First-principles data

crystal; case; method; remark; formation energy with Fermi level in mid gap [eV]; most stable charge with Fermi level in mid gap [e]; formation energy with Fermi level at valence band top (charge +1) [eV]
rhombohedral germanium monotelluride; yttrium dopant on a germanium site, atoms exchanged with reservoirs of the pure elements; HSE06; "a hybrid suits this metal reservoir poorly; not checked against measurements"; -3.03; 1; -3.40